Calculated properties

Formula	Space group	System	Method	Remark	Result
amorphous In-Ga-Zn oxide (In:Ga:Zn = 4:1:1)	-	Ga atom (neighbours O at 1.82 and 1.83 Å; H at 1.72 Å; nearest metal In at 3.02 Å; 1.72 Å from the defect) with the most spin in its sphere at an O vacancy holding one H (charge 0; as H on metal; the missing O was bonded to 3 In; nearest metals Ga at 2.0 Å, In at 2.3 Å, In at 2.3 Å, In at 2.6 Å and In at 3.7 Å)	r²SCAN	a learned potential made the glass; the structure isn't a minimum in HSE06; it may ionize in a larger cell; this form is never the stable one in HSE06	s-orbital spin population in the atom's PAW sphere 0.104 electrons; atomic p spin population (PAW sphere) 0.111 electrons; n_d↑ − n_d↓ in the atom's PAW sphere 0.005 electrons
amorphous In2O3	-	reaction In-O + HCl → In-Cl + H-O of one molecule with one In-O bond, at one 2.27 Å bond picked as typical, with the attacked In bonded to 5 O, and the leaving O to 4 In at angles of 89°, 92° and 115° to the bond, in the product	r²SCAN+rVV10	a learned potential made the glass; other bonds change too; the molecule falls apart with no barrier	net charge on the attacked In by Bader partitioning 1.89 e; QTAIM charge of the leaving O atom -1.30 e; partial charge (Bader) on the molecule's Cl -0.67 e; partial charge (Bader) on the transferred H 0.61 e
4H-SiC:Mn (P63mc, 1.56% of Si sites, [Mn] = 7.6×10²⁰ cm⁻³)	-	neutral dopant in a periodic supercell, quasi-cubic site with 4 C neighbors, undoped r2SCAN lattice parameters, 3m site symmetry, without SOC	HSE06 on r²SCAN geometries	not checked against measurements; another form is close in energy, and other methods may prefer it	computed mean energy of the 2nd-lowest spin-majority impurity band within the band gap above the VB edge 2.05 eV; computed second-lowest majority-spin in-gap impurity band bottom above the VBM 2.02 eV; computed second-lowest majority-spin in-gap impurity band, top above E_VBM 2.16 eV; band filling of the second-lowest majority-channel impurity band inside the gap 0.0 %; share on Mn of the second-lowest majority-spin impurity band in the gap 48 %; contribution from atoms neighbouring the Mn impurity to the second-lowest-lying majority-spin defect band in the gap 25 %
individual Zn adatom on the (2×1) reconstruction of Si(100) with all dimer atoms singly H-terminated	-	unreacted adsorbed state	rev-vdW-DF2	the same calculation in r2SCAN+rVV10 missed its lab check	atomic binding energy to the surface, referenced to the atom in vacuum (positive if bound) 0.16 eV
Mg3CdTe4	P-43m	N on Te's site, an ordered alloy	r²SCAN+rVV10 with HSE06 band edges + a polaron self-interaction correction	spin-orbit coupling matters here, and is left out; the host's gap may be too narrow; this method missed its lab check	(0/−) defect level above the top of the valence band 0.38 eV; (0/−) defect level below the bottom of the conduction band 2.37 eV
added La atom in a-Y2O3	-	midgap Fermi level	DD-PBE0 on r²SCAN geometries	not checked against measurements; a learned potential made the glass; this method may prefer other sites	most stable charge state 3 e
F-decorated V_As near the interface between Al2O3 and cation-terminated In0.5Ga0.5As(001)	-	2.0 Å into the In0.5Ga0.5As from interface 1, its upper cation-terminated (001) face against Al2O3	HSE	one site in one model; its depth differs with its charge; this method missed its lab check	isotropic 115In hyperfine parameter at the most spin-polarized atom in charge state +1 9654.5 MHz
CH3CHCH2(a) → CH3CCH2(a) + H(a) on HfN(100)-Hf/N	-	-	harmonic transition-state theory on RPBE//rev-vdW-DF2	-	log10 of the forward rate constant in s⁻¹ at 200 °C 2.6; log10 of the forward rate constant in s⁻¹ at 300 °C 4.4; log10 of the forward rate constant in s⁻¹ at 400 °C 5.8; base-10 logarithm of the per-site reverse rate constant in s⁻¹ at 300 °C and unit coverages 4.4; log10 of the reactive sticking coefficient at 300 °C -10.7
initially bare diamond(100), with symmetric dimers (2×1), then modified (added F: 4.0 per nm²)	-	recoil ejection of F from the surface, PKA: outermost F with 1 F–C bond to the surface, direction: outward normal, cell: 1.01 nm², temperature: 0 K	r²SCAN molecular dynamics	not checked against measurements	estimated final outward KE of ejected F following a recoil of 5.59 eV 0.02 eV; estimated final outward KE of ejected F following a recoil of 5.897 eV 0.35 eV; estimated final outward KE of ejected F following a recoil of 7.346 eV 1.84 eV
reaction Ti(N(CH3)2)3(Cp)* → Ti(N(CH3)2)3* + (Cp)* on Si-terminated C54-TiSi2(111) precovered with 3.3 N(CH3)2 per nm²	-	slab area 1.82 × 10⁻¹⁴ cm² per cell	harmonic transition-state theory on optB88-vdW//rev-vdW-DF2	the same calculation in rev-vdW-DF2 missed its lab check on clean surfaces' barriers; may be too fast, as any rise to the separated fragments isn't counted	log10 of the forward rate constant in s⁻¹ at 200 °C -12.5; log10 of the forward rate constant in s⁻¹ at 300 °C -8.3; log10 of the forward rate constant in s⁻¹ at 400 °C -5.4; log10 of the reactive sticking coefficient at 300 °C, neglecting site blocking by the layer -18.8
gas-phase dissociative ionization e⁻ + Ta(NEt)Cl3 → Ta(NEt)Cl2⁺ + Cl + 2 e⁻	-	-	CCSD(T)//ωB97X-D3(BJ)	not checked against measurements	E_th (thermochemical, 0 K) 12.64 eV
α-Al2O3	R-3c, rhombohedral	hafnium–hafnium defect pair (Hf_Al–Hf_Al), global-minimum configuration found for each charge state	r²SCAN	the supercell may bias an open shell's anisotropy; not checked against measurements	lowest principal elastic dipole moment at charge -1 and E_F = E_v (positive sign: defect expands the lattice) 29.3 eV; P_2 (principal elastic dipole components ordered P_1 ≤ P_2 ≤ P_3, positive = expansive), q = -1, E_F = E_VBM 39.8 eV; largest principal value of the elastic dipole tensor in charge state -1 with the Fermi level at the VBM (positive for lattice expansion) 52.1 eV
AlAs	F-43m, cubic	[111] compression with full transverse and shear relaxation	RPBE	past the first instability in r2SCAN	σ_true (compression positive) at compressive strain ε = 20% 20.5 GPa; σ_true (compression positive) at compressive strain ε = 21% 20.7 GPa; σ_true (compression positive) at compressive strain ε = 21.5% 20.7 GPa; σ_true (compression positive) at compressive strain ε = 22% 20.7 GPa; σ_true (compression positive) at compressive strain ε = 22.5% 20.4 GPa; σ_true (compression positive) at compressive strain ε = 23% 20.4 GPa
isolated Mn adatom on the bare GaAs(110) surface	-	-	r²SCAN+rVV10	this method missed its lab check on barriers	minimum activation energy for surface diffusion by hopping 0.366 eV; second-lowest directional hopping barrier for surface diffusion 1.192 eV
amorphous Si52N56H16 (a model of Si-rich SiN:H at 13 at.% H concentration)	-	reaction Si-H + NH3 → Si-NH2 + H2 of one molecule with one Si-H bond, at one 1.49 Å bond picked as typical, with the attacked Si bonded to 1 H, 2 N and 1 Si, and the leaving H to 1 Si, with the molecule beside it, before it reacts	r²SCAN+rVV10	the glass is a bond-switching model	d(Si–H) between the attacked and leaving atoms 1.55 Å; separation between the Si under attack and the incoming molecule's N 1.98 Å; d(N_molecule–H_transferred) 1.02 Å; distance between the leaving H and the transferred H 2.23 Å
o-HfO2	Pca21, orthorhombic	lanthanum–fluorine defect pair (La_Hf–F_O), charge -1, spin 1/2, on the O site with 3 Hf at a mean 2.10 Å, about C1 symmetry, nucleus: La with 7 O at 2.20 to 2.77 Å and 1 F at 2.47 Å, part of the defect, 3.82 Å from the atom with the most spin	r²SCAN on HSE06 geometries	hardly checked against measurements for such a metal; this charge is never the stable one; the electron may be partly the host's own; the isotropic part lacks core polarization	isotropic part of the ¹³⁹La hyperfine tensor 3.58 MHz; anisotropic ¹³⁹La hyperfine coupling constant b (A∥ = a + 2b) 0.86 MHz
amorphous SiO2 with a surface OH density of 4.1 nm⁻²	-	reaction O-H* + O-BH2* → (O)2BH* + H2 (later ligand exchange; following O-H* + BH3 → O-BH2* + H2; the grafted B is bonded to one O and one OH of the surface), simulation box cross-sectional area: 1.45 nm2	r²SCAN+rVV10	one patch of a glass that a learned potential made	top of the slab's occupied states referenced to vacuum after the step once any gaseous product has left -8.12 eV; vacuum-referenced LUMO level of the slab after the step and desorption of any gaseous product -1.75 eV; post-step minus pre-step surface dipole moment per cell (outward positive, any released gas excluded) 0.14 e Å
amorphous In-Ga-O with In:Ga = 1:1	-	O atom (bonded to 3 Ga; to 1 In and 2 Ga without the defect; 2.65 Å from the defect) at interstitial H (charge -1; as H on metal; nearest metals In at 1.7 Å, Ga at 2.7 Å, In at 2.8 Å, Ga at 2.8 Å and Ga at 3.4 Å)	HSE06 on r²SCAN geometries	such values missed their lab check; a learned potential made the glass; usually not the lowest form at this charge; the sign means little, as η is near 1	oxygen-17 quadrupolar coupling C_Q 4.70 MHz
IrSi	Pnma, orthorhombic	gold-for-iridium substitution	RPBE on r²SCAN geometries	not checked against measurements	Au impurity formation energy, referenced to bulk Au and bulk Ir 1.03 eV
amorphous In-Zn-O with In:Zn = 1:2	-	O atom (bonded to 1 In and 3 Zn; 3.05 Å from the defect) at an O vacancy (charge 0; the missing O was bonded to 2 In and 1 Zn; nearest metals In at 1.6 Å, Zn at 1.6 Å, In at 2.1 Å, Zn at 2.9 Å and Zn at 3.2 Å)	HSE06 on r²SCAN geometries	such values missed their lab check; a learned potential made the glass	oxygen-17 quadrupolar coupling C_Q -2.05 MHz
rhombohedral perovskite LaAlO3	-	sulfur interstitial defect, at the energy minimum of the migration path	HSE	rough, as the host's stress is far from linear; a rival form or path lies close; not checked against measurements	relaxation volume at charge +2, Fermi level at the top of the valence band 21.9 Å³; relaxation volume ΔV_rel of the +2 charge state, Fermi energy at the conduction band edge 19.0 Å³
two-step thermal ALD of Co on Co(0001), with a Co(CO)3(NO) dose followed by a 1,3-cyclohexadiene dose	-	doses: 10 Pa for 2 s then 100 Pa for 10 s, with 5 s purges, chd: 1,3-cyclohexadiene	a mean-field microkinetic model on optB88-vdW//rev-vdW-DF2 (worse than guessing on published processes)	this model missed its lab check; the model has no sink for the precursor's carbon, so any that stays limits growth; saturation is unsure, as dense layers rebuild the surface; unlimited, CVD-like growth from an endless supply of gas, with solid CoN (which is unstable to its elements at 300 °C, and so stands for an impure film) favoured	net growth per cycle (GPC) of Co at 200 °C 0.21 atoms/nm²
phosphorus occupying an indium lattice site near the interface of Al2O3 on In-terminated InP(001)	-	interface 1 (Al2O3 on the upper cation-terminated (001) face of InP), 3.0 Å into InP, bonded to 4 P	HISS	one site in one model; includes a wider rearrangement of the stack; not converged with the cell's size; the same calculation in HSE06 missed its lab check	trap energy E_T − E_V for the +2/0 transition, with respect to the InP valence band 0.73 eV
Si interstitial near the SiO2/Si3N4 interface	-	depth 6.6 Å in amorphous Si3N4 measured from interface 2, 4 N bonds in the +4 charge state, 1 H + 2 N + 1 Si bonds in the -2 charge state	HISS	one site in one model; includes a wider rearrangement of the stack; the defect moves or rebonds away from this site; not converged with the cell's size; its depth differs with its charge; the same calculation in HSE06 missed its lab check	(0/-2) charge transition level above the a-Si3N4 VBM 3.84 eV
aqueous Si–N bond cleavage in Si(NH2)F2-N(SiH3)2 (Si3N4 cluster model) by H2O with the assistance of NH3	-	explicit solvation by 3 further H2O, 1 mol dm⁻³ etchant, by an associative mechanism	ωB97M-V/C-PCM//B3LYP-D4	this method missed its lab check; ωB97M-V's Si-N barriers are far below those from measured etch rates	overall free-energy barrier ΔG‡ (25 °C, largest climb from the reactants or any earlier minimum) 40.8 kJ/mol; decadic logarithm of the Eyring–Polanyi rate per bond in s⁻¹ at 25 °C with etchant at 1 mol dm⁻³ 5.6
V2N	P-31m, trigonal	C bound to the V vacancy, C in 6-fold V coordination, displaced host N, vacancy-formation cost included, C referenced to diamond, removed V to elemental V	PBEsol on rescaled r²SCAN geometries	not checked against measurements; a site further from the vacancy may bind it more	solution energy without ZPE correction 2.87 eV
H at an O vacancy site in amorphous Sn Zn oxide with Sn and Zn in the atomic ratio 1:1	-	0 charge state, H–Zn and H–Sn bond lengths 1.80 and 1.84 Å, shortest H···O distance 2.36 Å	r²SCAN	a learned potential made the glass	net atomic charge of H from Bader analysis -0.40 e
wurtzite GaN	P63mc, hexagonal	nitrogen–scandium defect pair (N_i–Sc_Ga), net spin moment: 1 μB for charge +2, 2 μB for charge +1	HSE	other motions may carry the capture; the carrier changes its orbital on the way; such barriers missed their lab check, and real ones can be far lower	activation barrier for capture of an electron at charge +2, Marcus model 0.35 eV
the gas-phase protolysis MoH2(EtCp)2 + N2H4 → MoH(NH2NH)(EtCp)2 + H2	-	-	PBE0-D3(BJ)//ωB97X-D3(BJ)	the same calculation in ωB97M-V missed its lab check on transition metals' reaction enthalpies	ΔH_r(T = 298 K) 46.8 kJ/mol
the reaction Ni(iPr-amd)2* → Ni(CH3CH(CH2)NC(CH3)NCH(CH3)CH3)(iPr-amd)* + H* on Al/Ni-terminated NiAl(110) precovered with 8.5 H per nm²	-	1.64 nm² cell, iPr-amd: N,N'-diisopropylacetamidinate	harmonic transition-state theory on RPBE//rev-vdW-DF2	the barrier may be too low, as DFT didn't follow the whole path; may be too fast, as any rise to the separated fragments isn't counted; the reactant is unbound in this method, so this means little	log10 of the forward rate constant in s⁻¹ at 200 °C 0.0; log10 of the forward rate constant in s⁻¹ at 300 °C 2.2; log10 of the forward rate constant in s⁻¹ at 400 °C 3.7
Rh	Fm-3m, cubic	decohesion at a (111) layer of calcium atoms substituting for rhodium, Γ_Ca = 4.0 nm⁻² (1 per 4 primitive 2D cells), cell charge q = 0, cleaved between atomic planes spaced by 2.19 Å	r²SCAN+rVV10 on r²SCAN geometries	not checked against measurements; r2SCAN probably overstates the clean faces' magnetism	Griffith work of fracture after relaxation (both fracture surfaces together) 4.06 J/m^2
HfC	Fm-3m, cubic	Sn impurity, element-rich limits at μ_i = μ_i(pure element) or where a vacancy formation energy reaches zero, other compounds neglected	optB86b-vdW on r²SCAN geometries	the same calculation in r2SCAN missed its lab check; this route is in doubt	equilibrium activation energy for diffusion by the Hf vacancy mechanism, relative to its most stable site (Hf-rich limit) 12.42 eV; C-rich equilibrium activation enthalpy of diffusion via V_Hf, with its most stable site as the zero of energy 10.83 eV